First-principles data

Compound	Symmetry	Method	Result
NpKO4	P21/c	DFT-r2SCAN	nearest-neighbour bond length d(Np–O) 1.82 angstrom; nearest-neighbour bond length d(K–O) 2.66 angstrom
PaYNa2Se4	P2/m	r2SCAN+rVV10	nearest-neighbour bond length d(Y–Se) 2.88 angstrom; nearest-neighbour bond length d(Pa–Se) 2.91 angstrom; nearest-neighbour bond length d(Na–Se) 2.96 angstrom
TaRuO4	I41md	DFT-r2SCAN	modulus of elasticity in shear 99.5 GPa; Young's modulus of elasticity 264 GPa; Poisson ratio 0.33; density 8.54 g cm⁻³; incompressibility K 251 GPa; universal anisotropy index (5G_V/GR + KV/KR − 6) 2.4
C10H11ClN2OS	P-1	r2SCAN + SOC	hole-band spin splitting 0.00 meV; linear-in-k valence-band spin-splitting parameter 0.00 eV Å; conduction-band spin splitting 0.00 meV; SOC-induced spin-splitting parameter α (conduction band) 0.00 eV Å
Fe9Ti2Hf	R-3m	DFT-r2SCAN	minimum Fe–Fe interatomic distance 2.39 angstrom; nearest-neighbour bond length d(Ti–Fe) 2.80 angstrom; nearest-neighbour bond length d(Hf–Fe) 2.81 angstrom
NbTa10	C2/m	DFT-r2SCAN	modulus of elasticity in shear 62.9 GPa; Young's modulus of elasticity 171 GPa; Poisson ratio 0.36; density 15.9 g cm⁻³; incompressibility K 200 GPa; universal anisotropy index (5G_V/GR + KV/KR − 6) 0.06
Al2Pd3Ba	P6/mmm	DFT-r2SCAN	avg. Bader vol. (Ba) 24.6 Å3; avg. Bader vol. (Pd) 24.3 Å3; avg. Bader vol. (Al) 9.2 Å3
Os4Ho3Ge13	Pm-3n	DFT-r2SCAN	N(EF) including spin-orbit coupling 0.35 per eV per atom
VZn2Tl3F9	P-3m1	r2SCAN+U	effective mass of conduction electrons within the a–b plane 0.50 mₑ; effective electron mass in the c direction 0.48 mₑ
PdRh6Ti5	Immm	DFT-r2SCAN	Im ε_inter at ħω = 3 eV 30; Im ε_inter at ħω = 5 eV 11
Nb5B2S2	Cmce	DFT-r2SCAN	average Nb Bader charge 1.07 e; average B Bader charge -1.31 e; average S Bader charge -1.37 e
MnMoLa2Si2C	Cm	DFT-r2SCAN	elastic modulus c44 74.5 GPa; elastic modulus c55 29.5 GPa; elastic modulus c66 56.1 GPa; elastic modulus c15 -9.5 GPa; elastic modulus c25 -5.4 GPa; elastic modulus c35 -35.6 GPa